The recoil ejection of MoCl5 from the surface of 1L MoS$_{2}$ + 8.6 Cl nm⁻² (MoCl$_{5}$ launched as a whole with 1.24 eV along the outward normal, its Mo having 1 bond to surface S and lying 1.66 Å below the outermost atom, 1.40 nm² surface cell, T = 0 K, single trajectory) was studied in r²SCAN molecular dynamics, where its sphere-integrated magnetic moment on the MoCl$_{5}$ fragment after 810.12 fs equals 0.92 μB and its sphere-integrated magnetic moment on the MoCl$_{5}$ fragment after 958.75 fs equals 0.92 μB.